Calculated properties

crystal, space group, functional, energy relative to the P21/c structure [meV/atom]
orthorhombic ZnGeN2, Pna21, PET-OMat-S (machine-learned potential), -69.98